Formula; Space group; Case; Theory; Result
BiSb3S6; -; sheet, +0.5% uniaxial strain in its plane, at right angles to a shortest lattice vector; PBE0@PBE; computed lowest direct bandgap 2.970 eV
CuLaS2; P2_1/c; -2% uniaxial strain along [010]; PBEsol; "hole conductivity effective mass (directional harmonic mean) 0.458 m0; strain-induced change in total energy 2.952 meV per atom; stress along the uniaxial loading direction (positive for tension) -2.319 GPa"